Computed values

tetragonal AgAu2 [I41/amd] by r2SCAN meta-GGA → Ag 4d electron count per atom (filled states) 9.9, normalized first moment of the occupied Ag 4d projected density of states about EF -4.59 eV, Au 5d electron count per atom (filled states) 9.8, normalized first moment of the occupied Au 5d projected density of states about EF -4.30 eV